Computed values

Compound  Symmetry  Method  Result
SbSeBr  P21/m  r2SCAN+D4  barrier to sliding 1.06 meV/Å²; barrier to sliding, at the harder gap if there are two 1.06 meV/Å²
S8 Ta5  C2/m  r2SCAN+rVV10  barrier to sliding 1.95 meV/Å²; barrier to sliding, at the harder gap if there are two 1.95 meV/Å²
Ga1 Se1 Si1  P6$_{3}$mc  r2SCAN+D4  barrier to sliding 1.17 meV/Å²
P1 Te2 V2  R$\bar{3}$m  r2SCAN+rVV10  barrier to sliding 2.40 meV/Å²; barrier to sliding, at the harder gap if there are two 2.40 meV/Å²